When the Os interstitial in trigonal niobium subnitride (Nb₂N) (P3̄1m) is calculated with RPBE on r2SCAN geometries (remark: not checked against measurements), the solution energy of Os relative to bulk Os is 5.10 eV.